## tetragonal In₄NPAs₂ (P4̄2m, tetragonal), arsenic-site sulfur (SAs), 1-in-8 replacement
DFT-PBEsol results
density of states within about 0.4 eV of the Fermi level: 0.100 states/eV per atom

## rhombohedral Cu₅Ge (R32, rhombohedral), neutral nitrogen interstitial (Nᵢ), 24-site supercell
DFT-PBEsol results
density of states within about 0.4 eV of the Fermi level: 0.287 states/eV per atom

## tetragonal CaZn₂GaAl (I4̄m2, tetragonal), zinc-site magnesium (MgZn), 1-in-10 replacement
BEEF-vdW results
density of states within about 0.4 eV of the Fermi level: 0.353 states/eV per atom

## monoclinic Au₄Ag₂Li₃ (C2/m, monoclinic)
DFT-PBEsol results
density of states within about 0.4 eV of the Fermi level: 0.247 states/eV per atom

## tetragonal MgCo₂P₂ (I4/mmm, tetragonal)
HSEsol results
density of states within about 0.4 eV of the Fermi level: 0.354 states/eV per atom

## tetragonal MgHfRh₄Zn₂ (P4/mmm, tetragonal), neutral rhodium-on-magnesium antisite defect (RhMg), 32-site supercell
vdW-DF3-opt2 results
density of states within about 0.4 eV of the Fermi level: 0.526 states/eV per atom

## tetragonal Sc₄CoAl₃ (P4/mmm, tetragonal)
PBEsol+SOC results
density of states within about 0.4 eV of the Fermi level: 0.525 states/eV per atom
largest spin moment on one atom: 0.915 μB
largest orbital moment on one atom, in size: 0.047 μB

## cubic ZrTaCo₄ (F4̄3m, cubic), cobalt-site aluminum (AlCo), 1-in-16 replacement
hybrid DFT (HSE06) results
density of states within about 0.4 eV of the Fermi level: 0.496 states/eV per atom
spin polarisation near the Fermi level: 36.32 %
net spin moment of the cell: 18.18 μB
largest spin moment on one atom: 1.777 μB